Calculated properties

formula  space group  system  functional  remark  result
O_i point defect near the interface of a-Al<sub>2</sub>O<sub>3</sub> on a-In<sub>3</sub>GaZn<sub>2</sub>O<sub>8</sub>  -  7.3 Å into the amorphous In3GaZn2O8 from interface 2, bonded to 1 In + 1 O + 1 Zn at charge +2, bonded to 2 In + 2 Zn at charge -2  HISS  one site in one model; not converged with the cell's size; the same calculation in HSE06 missed its lab check  defect level (+2/0) above E<sub>V</sub> of a-In<sub>3</sub>GaZn<sub>2</sub>O<sub>8</sub> 1.49 eV
HF<sub>2</sub>⁻-mediated Ta–O bond breaking with NH<sub>4</sub>⁺ participation in the Ta<sub>2</sub>O<sub>5</sub> model compound TaO(OH)<sub>2</sub>-OTaO(OH)<sub>2</sub> in water  -  3 further explicit waters, etchant at 1 mol/L, its parts already together, a path on which the metal first binds the new group  ωB97M-V/C-PCM//B3LYP-D4  this method missed its lab check; the change with temperature is unreliable; rough, as its top isn't a saddle; the metal has fewer neighbors than in many solids, so may react far more easily than its film; the metal may hold too few waters; ωB97M-V's barriers on metals are below measured ones; forms with a further bridge, which can be much lower, were left out  log10(k<sub>Eyring</sub>/s⁻¹) per bond at 80 °C with 1 mol/L pre-associated etchant 1.7
amorphous gallium zinc oxide with an atomic Ga:Zn ratio of 1:5  -  H atom (neighbours Zn at 1.62 Å (which has 3 O), Zn at 1.80 Å (4 O); nearest O at 2.51 and 2.73 Å) at interstitial H (charge -1; as H on metal; nearest metals Zn at 1.6 Å, Zn at 1.8 Å, Zn at 3.0 Å, Zn at 3.0 Å and Zn at 3.2 Å)  HSE06 on r2SCAN geometries  such values missed their lab check, which had only other elements; a learned potential made the glass; usually not the lowest form at this charge  ²H NMR quadrupolar coupling parameter C_Q 0.063 MHz; EFG tensor asymmetry 0.34
monoclinic (P21/c) HfO2 with La on 12.5% of the cation sites and compensating vacancies on 3.12% of the O sites, with the dopants filling adjacent cation planes in turn, normal to the polar phase's b axis  -  stress-free, Hf28La4O62 cell  r2SCAN+rVV10  -  mean atomic charge of La from Bader analysis 2.13 e; mean atomic charge of Hf from Bader analysis 2.71 e; mean atomic charge of O from Bader analysis -1.36 e
the reaction Mo(cyclo[C(CH2)CHCHCHCHCH])* → Mo* + cyclo[C(CH2)CHCHCHCHCH]* on Mo(110)  -  -  harmonic transition-state theory on optB88-vdW//rev-vdW-DF2  the same calculation in rev-vdW-DF2 missed its lab check on barriers; an adsorbate's ring lies on the surface, and has nearly left its metal  log10 k<sub>f</sub>(200 °C) in s⁻¹ 6.3; log10 k<sub>f</sub>(300 °C) in s⁻¹ 7.4; log10 k<sub>f</sub>(400 °C) in s⁻¹ 8.2
the reaction SiH2Cl2* → SiH2Cl* + Cl* on Si-terminated TaSi2(10-12) precovered with 3.9 N(CH3)2 per nm²  -  1.53 nm² cell  optB88-vdW//rev-vdW-DF2  the same calculation in rev-vdW-DF2 missed its lab check on clean surfaces' barriers; the layer rearranges into a higher form than its reference, and a lower one may exist; it binds differently on the clean surface; further bonds break past the saddle  ΔE<sub>a</sub>,app (covered − clean), with gas-phase reference states 0.92 eV
H<sub>3</sub>O⁺-assisted hydrolysis of the Ge–N bond of GeF<sub>3</sub>-NHGe(OH)<sub>3</sub> (a model cluster for the oxidized germanium nitride surface) in water  -  3 further explicit waters, etchant at 1 mol/L, associative path  r2SCAN-D4/SMD//B3LYP-D4  this method missed its lab check; the change with temperature is unreliable; probably too high, as the hydronium must stay beside the bond  common logarithm of the transition-state theory (TST) rate per bond per second in 1 molar etchant at 80 °C 4.4; common logarithm of the transition-state theory (TST) rate per bond per second in 1 molar etchant at 160 °C 5.9
hydroxylated α-cristobalite SiO<sub>2</sub>(101) (single silanols, 4.9 OH/nm²)  -  band of the twist of CH2 bonded to two C (the higher in wavenumber of 2 such; one mode per cell) at the reacting site after the step O-H* + Ir(MeCp)(chd) → O-Ir(chd)* + MeCpH (chd = 1,3-cyclohexadiene), 1.6 nm² cell  GGA-PBEsol  such values missed their lab check in r2SCAN+rVV10; the product may have lower forms  vibrational frequency in the harmonic approximation 1205 cm^-1
the reaction Ti(N(CH3)2)3(Cp)* → Ti(N(CH3)2)2(Cp)* + N(CH3)2* on Si-terminated TiSi(210) (axes b < c < a)  -  -  rev-vdW-DF2  -  Ti-N bond length in the transition state (breaking bond) 3.21 angstrom; abs(ν<sub>imag</sub>) at the TS, rigid slab 44 cm^-1; net Bader charge on the adsorbate in the activated complex -0.07 e; ZPE difference between transition state and initial state 0.04 eV
reaction Ru(cymene)(chd)* → Ru(cymene)* + chd* on Ru(0001) precovered with 5.0 O per nm²  -  1.59 nm² cell, chd: 1,3-cyclohexadiene, cymene: p-cymene  r2SCAN+rVV10//rev-vdW-DF2  the same calculation in rev-vdW-DF2 missed its lab check on clean surfaces' barriers; the barrier may be too high, as the path starts above the reactants' lowest state; the path may rise further; any barrier to entering the layer is left out; only an estimate, as no saddle converged  transition-state energy referenced to the vapor-phase reactant -0.36 eV
amorphous indium gallium zinc oxide with an atomic ratio of In:Ga:Zn = 1:2:1  -  Zn atom (neighbours O at 1.94, 1.97, 2.01 and 2.05 Å; nearest metal In at 2.96 Å; 4.78 Å from the defect) at an O vacancy with two H 2.4 and 2.7 Å away (charge +1; as H2; the missing O was bonded to 1 In, 1 Ga and 1 Zn; the metals nearest to the vacant site are Ga at 2.0 Å, Zn at 2.0 Å, In at 2.9 Å, Ga at 3.1 Å and Ga at 3.2 Å)  HSE06 on r2SCAN geometries  a learned potential made the glass; this form is never the stable one in HSE06  s-channel spin population in the atom's projector augmented-wave sphere 0.003 electrons; p-projected spin density integrated over the atomic PAW sphere 0.002 electrons; n<sub>d</sub>↑ − n<sub>d</sub>↓ in the atom's PAW sphere 0.001 electrons
reaction Co(CH3CH(CH3)NC(CH2)NCH(CH3)CH3)(iPr-amd)* → Co(iPr-amd)* + CH3CH(CH3)NC(CH2)NCH(CH3)CH3* on Co/Si-terminated CoSi2(110)  -  iPr-amd: N,N'-diisopropylacetamidinate  optB88-vdW//rev-vdW-DF2  the same calculation in rev-vdW-DF2 missed its lab check; no saddle was found on the path  peak energy of the proposed reaction pathway with respect to the adsorbed reactant 0.19 eV
an Al dangling bond (backed by three N) with Mg in place of the Al near the interface of Si3N4 on the polar faces of Al0.25Ga0.75N  -  0.7 Å into the Al0.25Ga0.75N from interface 1, the metal face, (0001), of Al0.25Ga0.75N against Si3N4  HISS  one site in one model; shallow levels aren't counted  q (E<sub>VBM</sub> ≤ E<sub>F</sub> ≤ E<sub>CBM</sub>, Al<sub>0.25</sub>Ga<sub>0.75</sub>N) 0.00 e
amorphous indium gallium zinc oxide with an atomic ratio of In:Ga:Zn = 3:1:1  -  O atom (bonded to 2 In and 1 Ga; 3.00 Å from the defect) at interstitial H (charge -1; as H on metal; nearest metals Zn at 1.6 Å, In at 2.3 Å, In at 2.6 Å, Zn at 3.7 Å and Ga at 3.7 Å)  LAK on r2SCAN geometries  such values missed their lab check; a learned potential made the glass; usually not the lowest form at this charge; includes a lasting rearrangement of the glass  nuclear quadrupole coupling constant C_Q of ¹⁷O 4.20 MHz
cubic zirconium mononitride (ZrN)  Fm-3m  free-standing 1.03 nm diameter [100] nanowire, 32 atoms per repeat, as Zr16N16  PBEsol on rescaled r2SCAN geometries  not checked against measurements  per-atom excess energy E<sub>exc</sub> vs. bulk (0 K) 0.570 eV atom⁻¹; energy relative to bulk, normalised to the nominal surface area (T = 0 K) 1.99 J/m^2
monoclinic hafnium dioxide  P2<sub>1</sub>/c  (Si<sub>Hf</sub> + W<sub>Hf</sub>) complex, charge +1, spin 1/2, about C1 symmetry  HSE  -  sum of Hf atomic spin populations 0.04 electrons; sum of O atomic spin populations 0.21 electrons; sum of Si atomic spin populations 0.00 electrons; sum of W atomic spin populations 0.75 electrons